Within PBEsol, the band of the antisymmetric Hf-Cl stretch of Cl bonded to Hf (mixed with the motion of the slab's own bonds; 2 modes per cell) at the reacting site after the step O-H* + HfCl4 → O-HfCl3* + HCl on Si0.5Ge0.5(100) decorated with OH on each dimer's Si atom and H on its Ge atom, zigzag along the row (1.2 nm² cell) (remark: one random arrangement of the alloy; the product may have lower forms; less sure, as it couples to atoms that were held) is found to have an intensity-weighted mean harmonic frequency of 382 cm⁻¹. The band of the antisymmetric C-H stretch of CH3 bonded to C (3 modes per cell) at the reacting site after the step O-H* + AlEt3 → O-AlEt2* + C2H6 on hydroxylated m-HfO2(-111) surface (OH coverage: 2.3 nm⁻² terminal, 2.3 nm⁻² bridging) (1.3 nm² cell) was studied in r2SCAN+rVV10 (remark: such values missed their lab check in r2SCAN+rVV10; the product may have lower forms), where its intensity-weighted mean harmonic frequency equals 3044 cm⁻¹, its anharmonic frequency (Morse estimate) equals 2911 cm⁻¹ and its harmonic frequency with H replaced by D equals 2252 cm⁻¹. Within rev-vdW-DF2, the band of the rock of CH2 bonded to C and N (mixed with the C-C stretch of CH2 bonded to C and N; the 3rd highest in wavenumber of 4 such; one mode per cell) at the reacting site after the step O-H* + SiMe3(NC4H8) → O-SiMe2(NC4H8)* + CH4 on hydroxylated α-cristobalite SiO2(101) (single silanols, 4.9 OH/nm²) (1.6 nm² cell) (remark: such values missed their lab check in r2SCAN+rVV10; the product may have lower forms) is found to have a harmonic vibrational wavenumber ν̃ of 931 cm⁻¹. The lithium–lithium complex (Li_i–Li_Zn) in wurtzite zinc monoxide (charge 0, Cs symmetry, local vibrational mode: the 7th highest of 8, in a phonon gap) was studied in r2SCAN (remark: its lab check passed, but had no case like this; the structure may be metastable in r2SCAN), where its ω_harm equals 331 cm⁻¹, its doubly ⁶Li-substituted harmonic wavenumber (⁶Li for ⁷Li at both defect Li) equals 334 cm⁻¹ and its harmonic wavenumber after ¹⁶O → ¹⁸O isotopic substitution of one oxygen atom 1.81 Å from the defect's lithium equals 325 cm⁻¹.